crystal, system, method, remark, stable charge with the Fermi level at the VBM of amorphous La2O3 [e], stable charge with the Fermi level at the CBM of amorphous La2O3 [e]
an O vacancy near the interface of amorphous La2O3 on amorphous HfO2, "1.2 Å into the amorphous La2O3 from interface 1, at a site bonded to 1 Hf + 3 La", r²SCAN, one site in one model; shallow levels aren't counted; includes a wider rearrangement of the stack; a lower structure may be missing, 2, -1
O vacancy plus added NH near the interface between amorphous La2O3 and the amorphous SiO2 beneath it, "within non-crystalline La2O3, 1.8 Å from interface no. 1", HSE, one site in one model; shallow levels aren't counted; the passivant doesn't stay bonded at the defect; includes a wider rearrangement of the stack; a more oxidized form may be more stable; its depth differs with its charge, 6, -2